First-principles data

Sc2BiSbSe6 [Cm], +3% shear strain between [001] and [010] by HSE06+D3 (remark: doubtful: the k-points may have missed a band edge, or a crossing of bands) -> calculated VBM–CBM gap 1.45 eV
Mo₄Ru₂NiAl₉ [P4mm] by PBEsol -> formation energy -0.21 eV atom⁻¹
Kr [Fm-3m], at 4 GPa by rVV10 -> modulus of rigidity (Hill average) 10.35 GPa, Hill-averaged Young's modulus 27.52 GPa, stiffness matrix element C11 34.11 GPa, stiffness matrix element C12 23.36 GPa, stiffness matrix element C44 16.01 GPa
CsRb2CdF5 [Immm] by PBEsol -> effective mass of electrons 0.49 m0